First-principles data

Crystal	Symmetry	Functional	Remark	Top optical phonon [cm-1]
Pb$_2$Zn$_5$S$_7$	R3m	PET-OMAD-S (machine-learned potential)	without LO-TO splitting	334